{"compound": "In2AlP2As", "space_group": "P3m1", "system": "(11-20) surface, 6.2 Å film", "method": "PW91", "remark": "doubtful: it includes the strain energy of another functional's geometry", "surface energy [J m-2]": 0.70}
{"compound": "LuScP2", "space_group": "P4/mmm", "system": "(110) surface, 8.2 Å film", "method": "AM05", "remark": "doubtful: it includes the strain energy of another functional's geometry", "surface energy [J m-2]": 0.91}
{"compound": "SnGe4SeTe4", "space_group": "R3m", "system": "(11-20) surface, 8.4 Å film", "method": "PBEsol", "surface energy [J m-2]": 0.35}
{"compound": "Ni-Cu-Al compound NiCuAl", "space_group": "Imm2, orthorhombic", "system": "(100) surface, 6.9 Å thin film", "method": "PBE", "surface energy [J m-2]": 1.84}
{"compound": "B1 niobium(IV) carbide", "system": "(001) surface, 11.2 Å thin film", "method": "PET-OMat-S (machine-learned potential)", "surface energy [J m-2]": 1.11, "observed": "NbC (Fm-3m): mean surface energy 2.35 J/m²"}
{"compound": "TaGeSi", "space_group": "Fdd2, orthorhombic", "system": "(010) surface, 6.5 Å thin film", "method": "PET-OMat-S (machine-learned potential)", "surface energy [J m-2]": 1.74}
{"compound": "Mn-Fe-Ni compound Mn2FeNi", "space_group": "P4/mmm, tetragonal", "system": "(110) surface, 4.0 Å thin film", "method": "PBEsol", "surface energy [J m-2]": 2.53}
{"compound": "cubic aluminum monophosphide", "system": "(110) surface, 17.4 Å thin film", "method": "r2SCAN", "remark": "doubtful: it includes the strain energy of another functional's geometry", "surface energy [J m-2]": 1.05}
{"compound": "Nb2HfO6", "space_group": "P42/mnm", "system": "(001) surface, 9.0 Å film", "method": "SevenNet-0 (machine-learned potential)", "surface energy [J m-2]": 0.98}
{"compound": "6R-calcium disilicide", "system": "(11-20) surface, 7.7 Å thin film", "method": "PW91", "remark": "doubtful: it includes the strain energy of another functional's geometry", "surface energy [J m-2]": 0.89}
{"compound": "rutile vanadium(IV) oxide", "system": "(100) surface, 9.1 Å thin film", "method": "LDA", "surface energy [J m-2]": 1.01}
{"compound": "gallium aluminum sulfide (GaAlS3)", "space_group": "C2/m, monoclinic", "system": "(100) surface, 7.6 Å thin film", "method": "RPBE", "remark": "doubtful: it includes the strain energy of another functional's geometry", "surface energy [J m-2]": 0.06}
{"compound": "lutetium scandium nitride (LuSc2N3)", "space_group": "P-3m1, trigonal", "system": "(10-10) surface, 8.4 Å thin film", "method": "PBEsol", "surface energy [J m-2]": 3.40}
{"compound": "FeO", "space_group": "P42/mmc", "system": "(101) surface, 7.4 Å film", "method": "SevenNet-l3i5 (machine-learned potential)", "remark": "not the ground state", "surface energy [J m-2]": 0.80}
{"compound": "fcc titanium", "system": "(001) surface, 8.2 Å thin film", "method": "LDA", "surface energy [J m-2]": 1.91, "observed": "Ti (phase not stated): mean surface energy 1.7 J/m² (high temperature, printed temperature unit doubtful)"}
{"compound": "palladium diselenide", "space_group": "Pa-3, cubic", "system": "(001) surface, 12.4 Å thin film", "method": "PBE", "surface energy [J m-2]": 0.20}